A Ti dopant on an Al site in Ba3Al2F12 in Pnnm was studied in DD-RSH-CAM, where its (0/-1) charge transition level below the CBM equals 3.41 eV.

A Cl dopant on an O site in α-magnesium orthogermanate (site 8d at 0.16 0.52 0.27) was studied in r²SCAN with HSE06 band edges, where its (+1/-1) charge transition level below the CBM equals 0.85 eV.

A missing O atom in double perovskite barium magnesium tungstate was studied in DFT-HSE06 (remark: further charges may be stable), where its donor ionization energy (+1/0) equals 0.60 eV.

Within DFT-HSE06, an Al dopant on a Si site in zinc blende Ge0.5Si0.5 in F-43m is found to have a (0/-1) charge transition level below the CBM of 1.07 eV.

Within r²SCAN with HSE06 band edges, a Fe dopant on a Ga site in monoclinic gallium(III) oxide (site 4i at 0.34 0 0.19) (remark: this method failed its lab check on such levels) is found to have a (0/-1) charge transition level below the CBM of 0.12 eV. As measured, Ga2O3 (β, C2/m) has a defect level below the conduction band of 0.8 eV (for Fe, deep acceptor, mainly on octahedral Ga(II) site).

Within r²SCAN with HSE06 band edges, a Si dopant on an Al site in AgAlGe2O6 in C2/c (remark: further charges may be stable) is found to have a (+1/-1) charge transition level below the CBM of 0.21 eV.

Nb on Sn's site in BiSnSbO6 in P312 was studied in r²SCAN with HSE06 band edges (remark: further charges may be stable), where its donor ionization energy (+1/0) equals 0.87 eV.

Within r²SCAN with HSE06 band edges, Cu in an interstitial position in molybdenum(VI) oxide in Pna2_1 (remark: further charges may be stable) is found to have a (+3/+2) charge transition level below the CBM of 1.52 eV.

Ti on Sr's site in Sr2TiO(PO4)2 in Cc (site 4a at 0 0.38 0.5) was studied in r²SCAN with HSE06 band edges (remark: further charges may be stable), where its donor ionization energy (+1/0) equals 0.73 eV.

Interstitial N in In2AlN3 in Cmc21 was studied in r²SCAN with HSE06 band edges, where its donor ionization energy (+1/0) equals 0.09 eV.

Within DFT-HSE06, a N dopant on a Te site in Bi3SbTe6 in R-3m (site 6c at 0 0 0.21) is found to have a (0/-1) charge transition level below the CBM of 0.74 eV.

Within r²SCAN with HSE06 band edges, a Nb dopant on a Hf site in scheelite-type hafnium germanate is found to have a (0/-1) charge transition level below the CBM of 1.05 eV.

A missing O atom in SbO2F in Cc (site 4a at 0.07 0.08 0.75) was studied in DD-RSH-CAM, where its (0/-1) charge transition level below the CBM equals 0.08 eV.

Within DD-RSH-CAM, a missing O atom in ZnTi(BO3)2 in P2_1/c (site 4e at 0.06 0.67 0.9) (remark: further charges may be stable) is found to have a (+2/+1) charge transition level below the CBM of 2.10 eV and a donor ionization energy (+1/0) of 0.78 eV.

A Gd dopant on a Na site in Na3BP2 in P2_1/c (site 4e at 0.24 0.07 0.98) was studied in r²SCAN with HSE06 band edges (remark: 4f levels left out), where its (0/-1) charge transition level below the CBM equals 0.37 eV.